First-principles data

Crystal; Space group; System; Method; Result
BaCaCd₂O₄; P4/mmm, no. 123; -; GGA-PBE; volume 16.6 Å³ per atom
PbMgSeTe; R3m, no. 160; in the PbCdSeTe lattice; PET-MAD-S 1.6 (machine-learned potential); lowest zone-center optical phonon frequency (negative if imaginary) 52.31 1/cm
ordered W₀.₅Mo₀.₅N; P3̄m1, no. 164; under biaxial strain of -2% in the (0001) plane; PET-OMat-S (machine-learned potential); "E_strained − E_unstrained 18.06 meV per atom; direction-averaged in-plane stress σ_ip (positive for tension) -14.72 GPa"
MgZnHf2O6; R3; -; GGA-PBE; "a 5.325 Å; lattice constant c 14.44 Å; density ρ 7.624 g/cm^3; avg. NN distance r_NN 2.037 Å"
Ga₂NP; P3m1, no. 156; -; DFT-LDA; electronic DOS in a window of about ±0.2 eV centered on the Fermi energy 0.085 states/eV per atom
InGaAl₂P₄; Pm, no. 6; +1.5% strain along the [010] axis, no transverse cell relaxation; r²SCAN; "avg. NN distance r_NN 2.391 Å; shortest bond length from P to its first coordination sphere 2.359 Å; longest P bond length in the first coordination shell 2.561 Å"
TiOBr; -; 2D sheet; r²SCAN; electronic DOS in a window of about ±0.2 eV centered on the Fermi energy 0.572 states/eV per atom
TaWMo₃P₅; P3m1, no. 156; -; GGA-PBEsol; electronic DOS in a window of about ±0.2 eV centered on the Fermi energy 0.393 states/eV per atom